DFT results

ordered Fe$_5$Al$_{0.5}$Ga$_{2.5}$ (Immm, no. 71) by LDA (remark: doubtful: it includes the strain energy of another functional's geometry) → formation energy from the elements -0.16 eV atom⁻¹
ScHfNi$_4$Al$_2$ (P$\bar{6}$m2, no. 187) by RPA@r²SCAN → formation energy from the elements -0.57 eV atom⁻¹
LiRhCo$_2$C (P4/mmm, no. 123) by SevenNet-0 (machine-learned potential) → formation energy from the elements -0.08 eV atom⁻¹
LaCu$_2$Ga (P6$_3$/mmc, no. 194) by GGA-PBEsol → formation energy from the elements -0.32 eV atom⁻¹
HfTi$_2$S$_6$ (P$\bar{3}$1m, no. 162) by MACE-MPA-0+D3(BJ) (machine-learned potential) → formation energy from the elements -1.49 eV atom⁻¹
LiHgPS$_4$ (I$\bar{4}$, no. 82) by HSE06 → formation energy from the elements -0.56 eV atom⁻¹
MoPd$_3$Ni (C2/c, no. 15) by PET-OMat-S (machine-learned potential) → formation energy from the elements -0.06 eV atom⁻¹
U$_3$Si (I4/mmm, no. 139) by r²SCAN+SOC → formation energy from the elements -0.26 eV atom⁻¹ [measured: U3Si (I4/mcm): formation enthalpy -22 kcal/mol (298 K)]
BaInCuTe$_2$Se (Cmc2$_1$, no. 36) by r²SCAN → formation energy from the elements -0.92 eV atom⁻¹
Ni3AgSn3 (Cm) by TM (remark: doubtful: it includes the strain energy of another functional's geometry) → formation energy from the elements -0.17 eV atom⁻¹
CeNiAlSn$_3$ (Cmcm, no. 63) by r²SCAN → formation energy from the elements -0.36 eV atom⁻¹
Ba$_4$Pt$_2$AuZn (P$\bar{6}$m2, no. 187) by r²SCAN+rVV10 → formation energy from the elements -0.60 eV atom⁻¹
Mo$_5$Ru$_3$Ni$_2$ (Cm, no. 8) by r²SCAN+rVV10 → formation energy from the elements 0.14 eV atom⁻¹
Pt6InGe (Fmmm) by vdW-DF-cx (remark: doubtful: it includes the strain energy of another functional's geometry) → formation energy from the elements -0.16 eV atom⁻¹
YScPt$_2$ (P4/mmm, no. 123) by PET-OMAD-S (machine-learned potential) → formation energy from the elements -1.18 eV atom⁻¹
Mo$_4$GaGeC$_2$ (P$\bar{6}$m2, no. 187) by r²SCAN → formation energy from the elements -0.12 eV atom⁻¹
Au$_3$Hg$_2$In$_3$Se$_8$ (P$\bar{4}$, no. 81) by GGA-PBEsol → formation energy from the elements -0.24 eV atom⁻¹
ZrTi$_2$Mo (P4/mmm, no. 123) by PET-MAD-S 1.6 (machine-learned potential) → formation energy from the elements -0.07 eV atom⁻¹
Ba$_3$ZrTiRuO$_9$ (Amm2, no. 38) by r²SCAN → formation energy from the elements -3.01 eV atom⁻¹
BaZn3Si (P4/nmm) by GGA-PBEsol → formation energy from the elements -0.18 eV atom⁻¹
D022 NbAl$_3$ by PET-OMat-S (machine-learned potential) → formation energy from the elements -0.42 eV atom⁻¹
Hf2Ni2Zn3 (C2/m) by vdW-DF-cx (remark: doubtful: it includes the strain energy of another functional's geometry) → formation energy from the elements -0.42 eV atom⁻¹
perovskite-type CdGeO$_3$ by GGA-PBEsol → formation energy from the elements -1.47 eV atom⁻¹
La$_3$RuSi (Pm$\bar{3}$m, no. 221) by SCAN → formation energy from the elements -0.28 eV atom⁻¹